Simulation summary

AgZn2AlTe4 (space group I-42m, No. 121) by GGA-PBEsol → enthalpy of formation -0.34 eV atom⁻¹
HfTe (space group P63mc, No. 186) by SCAN → enthalpy of formation -0.17 eV atom⁻¹
LiHfPtIn (space group F-43m, No. 216) by LAK → enthalpy of formation -0.81 eV atom⁻¹
HfNbCu (space group P4/nmm, No. 129) by PET-MAD-S 1.6 (machine-learned potential) → enthalpy of formation -0.10 eV atom⁻¹
CoNi2Si6 (space group P-3m1, No. 164) by PET-OMat-S (machine-learned potential) → enthalpy of formation -0.41 eV atom⁻¹
ZnIn3AsTe4 (space group P1) by PET-OMat-S+D3(BJ) (machine-learned potential) → enthalpy of formation -0.29 eV atom⁻¹
ordered Mg0.5Cd0.5Pt (space group I4/mmm, No. 139) by optB88-vdW → enthalpy of formation -0.63 eV atom⁻¹
ScIrRh6 (space group Fm-3m, No. 225) by HSE (remark: doubtful: it includes the strain energy of another functional's geometry) → enthalpy of formation -0.45 eV atom⁻¹
Ti3RePt2 (space group P4/mmm, No. 123) by PET-OMat-S (machine-learned potential) → enthalpy of formation -0.75 eV atom⁻¹
Sn2GaSbS5 (space group R3m, No. 160) by SOGGA (remark: doubtful: it includes the strain energy of another functional's geometry) → enthalpy of formation -0.34 eV atom⁻¹
PdAuZn (space group Cm, No. 8) by DFT-LDA → enthalpy of formation -0.42 eV atom⁻¹
MgLa2SiO6 (space group I4/m, No. 87) by GGA-PBEsol → enthalpy of formation -3.31 eV atom⁻¹
Hf2NbGa (space group P4/mmm) by rSCAN → enthalpy of formation -0.27 eV atom⁻¹
TaNb2N3 (space group P-62c) by GGA-PBEsol → enthalpy of formation -1.34 eV atom⁻¹
CuCdGaS3 (space group Cm, No. 8) by DFT-LDA (remark: doubtful: it includes the strain energy of another functional's geometry) → enthalpy of formation -0.66 eV atom⁻¹
W3MoS5Se3 (space group P3m1, No. 156) by r2SCAN+D3(BJ) → enthalpy of formation -0.86 eV atom⁻¹
Ga3AlSbP3 (space group Pm, No. 6) by TPSS (remark: doubtful: it includes the strain energy of another functional's geometry) → enthalpy of formation -0.34 eV atom⁻¹
Cs2RbNbSe3Te (space group Cm) by HSE → enthalpy of formation -1.19 eV atom⁻¹
InZnAsO (space group R-3m, No. 166) by r²SCAN (remark: doubtful: it includes the strain energy of another functional's geometry) → enthalpy of formation -0.72 eV atom⁻¹
Cd3Hg3S2Se4 (space group P1, No. 1) by GAM → enthalpy of formation -0.29 eV atom⁻¹
Cd2MgSTe2 (space group Imm2, No. 44) by r²SCAN → enthalpy of formation -0.84 eV atom⁻¹
WZnAl2 (space group I4/mmm, No. 139) by HSE → enthalpy of formation -0.15 eV atom⁻¹
HfZrBi2S2 (space group Imm2, No. 44) by r²SCAN → enthalpy of formation -0.90 eV atom⁻¹
VGeS4 (space group I41md, No. 109) by GGA-PBEsol → enthalpy of formation -0.47 eV atom⁻¹
LuHfTaO6 (space group P42nm, No. 102) by r2SCAN+D3(BJ)-ATM → enthalpy of formation -3.59 eV atom⁻¹
LiSr2AgO4 (space group P4/mmm, No. 123) by r²SCAN → enthalpy of formation -2.00 eV atom⁻¹
Ba4PI4Br (space group C2/m, No. 12) by GGA-PBEsol → enthalpy of formation -1.84 eV atom⁻¹
La2LuSnN (space group P4/mmm) by r²SCAN → enthalpy of formation -1.10 eV atom⁻¹
Ta2Ru (space group P4/mmm) by WC → enthalpy of formation -0.26 eV atom⁻¹
Sc2Ti4O11 (space group C2/m, No. 12) by SevenNet-0+D3(BJ) (machine-learned potential) → enthalpy of formation -3.18 eV atom⁻¹
MnV2S4 (space group P-1, No. 2) by r²SCAN (remark: not the ground state) → enthalpy of formation -1.21 eV atom⁻¹
CaLi2AlS4 (space group I-42m, No. 121) by GGA-PBEsol → enthalpy of formation -1.28 eV atom⁻¹